Q: What does r2SCAN on r2SCAN+rVV10 geometries give for a surface Mg atom (bonded to 5 O, and to F of the adsorbate; 0.2 Å above the adsorbate-free surface's top heavy atom) beside reacted HF (split into F (on Mg) and H (on O)) on pristine MgO(100) (surface concentration Γ = 0.71 nm⁻²) (remark: other products may be lower)?
A: The Bader charge of Mg (ground state) is 1.68 e and the Bader charge of Mg (with the core hole, counting its charge) is 2.29 e.